DFT results

formula & space group & functional & remark & formation energy referenced to the Fm$\bar{3}$m phases of AgSbF$_6$ and AgSbH$_6$ [meV/atom] \\
\hline
tetragonal AgF$_5$HSb & I4mm, #107 & r2SCAN meta-GGA & doubtful: the cell and its end members may not have kept one structure & -37.07 \\